intermetallic TaCu (Cmcm, No. 63) was studied in MACE-MPA-0 (machine-learned potential) (remark: without LO-TO splitting), where its highest zone-center phonon frequency equals 215 cm⁻¹. Within HSE, BaTiAs2 (P63/mmc) (+3.6% biaxial strain in the (0001) plane) (remark: without LO-TO splitting) is found to have a highest zone-center phonon frequency of 249 cm⁻¹. Ba2SrCaS4 (P2/m) (+1.5% uniaxial strain along [100]) was studied in GGA-PBEsol (remark: without LO-TO splitting), where its highest zone-center phonon frequency equals 246 cm⁻¹. Within HSE, intermetallic RhSn2 (I4/mcm, No. 140) (+2% biaxial strain in the (110) plane) (remark: without LO-TO splitting) is found to have a highest zone-center phonon frequency of 217 cm⁻¹. Within GGA-PBEsol, SrO3 (strontium oxide) (Aea2, No. 41) (remark: without LO-TO splitting) is found to have a highest zone-center phonon frequency of 911 cm⁻¹. CoGaSn (F-43m) was studied in SevenNet-l3i5 (machine-learned potential) (remark: without LO-TO splitting), where its highest zone-center phonon frequency equals 176 cm⁻¹. intermetallic RhHf (Pm-3m, No. 221) was studied in HSE12s (remark: without LO-TO splitting), where its highest zone-center phonon frequency equals 136 cm⁻¹. Within GGA-PBEsol, intermetallic Ni2Au (I4/mmm, No. 139) (remark: without LO-TO splitting) is found to have a highest zone-center phonon frequency of 247 cm⁻¹. Within GGA-PBEsol, Hg5Se4Te (R3m, No. 160) (on the lattice of Cd5Se4Te) (remark: without LO-TO splitting) is found to have a highest zone-center phonon frequency of 180 cm⁻¹. Rb2Li2ThO4 (C2/m) was studied in r²SCAN+D4 (remark: without LO-TO splitting), where its highest zone-center phonon frequency equals 571 cm⁻¹. Within PET-OMAD-S (machine-learned potential), Y2PdSi (yttrium palladium silicide) (Amm2, No. 38) (remark: without LO-TO splitting) is found to have a highest zone-center phonon frequency of 289 cm⁻¹. RbNaZn2P2 (rubidium sodium zinc phosphide) (P-3m1, No. 164) was studied in GAM (remark: without LO-TO splitting), where its highest zone-center phonon frequency equals 309 cm⁻¹. Within GFN1-xTB (tight binding), intermetallic Nb8Tl (Fmmm, No. 69) (remark: doubtful: it relaxed to a cell whose proportions differ from the given one's by over 8%; without LO-TO splitting) is found to have a highest zone-center phonon frequency of 182 cm⁻¹. intermetallic Pt3Ag (Cmmm, No. 65) was studied in PET-OMat-S (machine-learned potential) (remark: without LO-TO splitting), where its highest zone-center phonon frequency equals 201 cm⁻¹. In5NP3As (Imm2, No. 44) (-1% uniaxial strain along [100]) was studied in r²SCAN (remark: without LO-TO splitting), where its highest zone-center phonon frequency equals 405 cm⁻¹. Cs2NaZnF6 (Fm-3m) was studied in HSE (remark: without LO-TO splitting), where its highest zone-center phonon frequency equals 423 cm⁻¹. Cu2Ta2Si2AsP (P4mm, No. 99) was studied in PET-OMat-S (machine-learned potential) (remark: without LO-TO splitting), where its highest zone-center phonon frequency equals 410 cm⁻¹. CaMg5Se6 (calcium magnesium selenide) (C2/m, No. 12) (+1% biaxial strain in the (100) plane) was studied in GGA-PBEsol (remark: without LO-TO splitting), where its highest zone-center phonon frequency equals 310 cm⁻¹. HgSnN2 (mercury tin nitride) (I-42d, No. 122) (on the lattice of CdSnN2) was studied in r²SCAN (remark: without LO-TO splitting), where its highest zone-center phonon frequency equals 705 cm⁻¹. intermetallic LuScZnIn (I4/mmm, No. 139) (+1.5% biaxial strain in the (110) plane) was studied in GGA-PBEsol (remark: without LO-TO splitting), where its highest zone-center phonon frequency equals 207 cm⁻¹. Within GGA-PBEsol, intermetallic MoAgNi2 (Pmm2, No. 25) (remark: without LO-TO splitting) is found to have a highest zone-center phonon frequency of 258 cm⁻¹. Within HSE, Na3TeO3F3 (R3, No. 146) (remark: without LO-TO splitting) is found to have a highest zone-center phonon frequency of 805 cm⁻¹. WHfZrO6 (tungsten hafnium zirconium oxide) (P312, No. 149) was studied in r²SCAN (remark: doubtful: the cells may be in different spin or electronic states, so their differences needn't come from the stated change; without LO-TO splitting), where its highest zone-center phonon frequency equals 651 cm⁻¹. NbBiO5 (P4/n) was studied in GGA-PBEsol (remark: without LO-TO splitting), where its highest zone-center phonon frequency equals 767 cm⁻¹.